Calculated properties

1. NbWSSe3 (P3m1), neutral Se-on-S antisite, 24-atom cell, from the pure elements: PET-OMAD-S (machine-learned potential) (remark: doubtful: it includes the strain energy of another functional's geometry) formation energy 0.35 eV
2. Si5C3 (P-43m), neutral silicon vacancy (VSi) (next to 4 Si), 32-atom supercell, Si-rich conditions: PBEsol (remark: doubtful) formation energy 1.46 eV
3. In4GaAlSb6 (Pm), neutral Sb vacancy (next to 1 Al, 1 Ga and 2 In), 24-atom cell, from the pure elements: PW91 (remark: doubtful: it includes the strain energy of another functional's geometry) formation energy 2.18 eV
4. Mg2SiGeO6 (Cm), neutral oxygen vacancy (VO) (site 6 of 6), relative to the pure elements, supercell of 30 atoms: SevenNet-0 (machine-learned potential) formation energy 6.06 eV
5. Sc4InN5 (C2/m), neutral Sc vacancy (site 1 of 2), 30-atom cell, from the pure elements: PET-OMat-S (machine-learned potential) formation energy 8.84 eV
6. Al4Ni3Co (Im-3m), neutral aluminum vacancy (VAl), relative to the pure elements, supercell of 32 atoms: r2SCAN (remark: doubtful: it includes the strain energy of another functional's geometry) formation energy 2.78 eV
7. SnGe2 (P3m1), neutral Ge-on-Sn antisite (site 2 of 2), 24-atom cell, Ge-rich: PET-OMat-S (machine-learned potential) formation energy 0.12 eV
8. KH3F4 (R-3c), neutral F vacancy (next to 1 H), 32-atom cell, from the pure elements: PBE formation energy 5.83 eV
9. 4H-Ge (P63/mmc), neutral Li interstitial, 32-atom cell, from the pure elements: PBE (remark: doubtful) formation energy -0.10 eV
10. InGaN2 (P3m1), neutral O interstitial, 36-atom cell, from the pure elements: PBE (remark: doubtful: it includes the strain energy of another functional's geometry) formation energy 0.80 eV
11. SiO2 (P-1), neutral Si vacancy (site 1 of 2), 36-atom cell, O-rich: LAK (remark: doubtful: it includes the strain energy of another functional's geometry) formation energy 7.32 eV
12. Ni3IrSi4 (Pm), neutral native iridium interstitial (Ir_i), relative to the pure elements, supercell of 32 atoms: r2SCAN (remark: doubtful: it includes the strain energy of another functional's geometry) formation energy 1.57 eV
13. ZrGe3Si2N8 (R-3m), neutral silicon vacancy (VSi), relative to the pure elements, supercell of 28 atoms: PET-OMat-S (machine-learned potential) formation energy 9.24 eV
14. ordered Zr0.25Ti0.75O2 (P2), neutral titanium vacancy (VTi) (site 1 of 3), relative to the pure elements, supercell of 24 atoms: r2SCAN formation energy 16.28 eV
15. Na4K4AsPCl2 (Pm), neutral native phosphorus interstitial (P_i), relative to the pure elements, supercell of 24 atoms: PBEsol formation energy 0.66 eV
16. ordered Ge0.5Si2.5N4 (I-4), neutral nitrogen vacancy (VN) (next to 1 Ge and 2 Si), relative to the pure elements, supercell of 28 atoms: PBE formation energy 3.96 eV